Computed values

hybrid DFT (HSE06) gives the (011) facet of monoclinic CuAu₂F₈ (space group P2₁/c, No. 14) (F-terminated, with F, Au and F beneath, from the bulk band edges) an E_vac − E_CBM of 6.36 eV.

hybrid DFT (HSE06) gives the (101) facet of tetragonal Cu₂InAlSe₄ (space group I-4, No. 82) (Se-terminated, with In, Se and Al beneath, from the bulk band edges) an E_vac − E_CBM of 4.35 eV.

DFT (r2SCAN) gives the (10-10) surface of La3AgSiS7 (space group P63) (ending in S over S and La, from the bulk band edges) an E_vac − E_CBM of 3.64 eV.

r²SCAN+U gives the (010) facet of monoclinic Na₂CoGeO₄ (space group Pc, No. 7) (O-terminated, with NaCo, O and O beneath, from the bulk band edges) an E_vac − E_CBM of 2.60 eV.

hybrid DFT (HSE06) gives the (100) surface of Y3Au3Sb4 (space group I-43d) (ending in half a plane of Y2Au2 over 2 Sb, from the bulk band edges) an E_vac − E_CBM of 3.75 eV.

hybrid DFT (HSE06) predicts that the (102) facet of tetragonal YCuOSe (space group P4/nmm, No. 129) (CuO-terminated, with Se beneath, from the bulk band edges) has an E_vac − E_CBM of 2.44 eV.

hybrid DFT (HSE06) gives the (010) facet of orthorhombic BaAl₂O₄ (space group P2₁2₁2₁, No. 19) (terminated by 2 Al, with 2 O beneath, from the bulk band edges) an E_vac − E_CBM of 1.62 eV.

r²SCAN+rVV10 gives the (10-11) surface of BaSrTeSe (space group R3m) (ending in half a plane of Te over Sr, from the bulk band edges) an E_vac − E_CBM of 3.39 eV.

DFT (r2SCAN) predicts that the (10-10) surface of 6H-SiC (space group P63mc) (ending in SiC over SiC, from the bulk band edges) has an E_vac − E_CBM of 3.52 eV. In experiments on SiC (6H, P63mc), the electron affinity is 3.8 eV.

DFT (r2SCAN) gives the (0001) surface of Sc2S3 (space group R-3) (ending in half a plane of Sc over 3 S, from the bulk band edges) an E_vac − E_CBM of 2.68 eV.

hybrid DFT (HSE06) predicts that the (001) surface of C8HN4O2Rb (space group P21/c) (ending in N over C, from the bulk band edges) has an E_vac − E_CBM of 4.80 eV.

r²SCAN+U gives the (100) facet of cubic CaMo₂O₄ (space group Fd-3m, No. 227) (terminated by a half-occupied layer of Mo, with 2 O beneath, from the bulk band edges) an E_vac − E_CBM of 1.08 eV.

DFT (r2SCAN) predicts that the (101) surface of Ca2Ru2O7 (space group Ima2) (ending in half a plane of O over O and 2 O, from the bulk band edges) has an E_vac − E_CBM of 5.07 eV.

hybrid DFT (HSE06) predicts that the (101) facet of orthorhombic CuAlSeS (space group I2₁2₁2₁, No. 24) (Cu-terminated, with Se beneath, from the bulk band edges) has an E_vac − E_CBM of 3.33 eV.

r²SCAN+U gives the (11-1) facet of monoclinic BaW₂O₆ (space group C2/m, No. 12) (terminated by 2 O, with W beneath, from the bulk band edges) an E_vac − E_CBM of 3.40 eV.

hybrid DFT (HSE06) gives the (010) surface of Fe(SeO3)F (space group P21/c) (ending in F (out of O2F) over half a plane of Fe, Se, O, O2F, 2 O (out of O2F) and O, from the bulk band edges) an E_vac − E_CBM of 5.46 eV.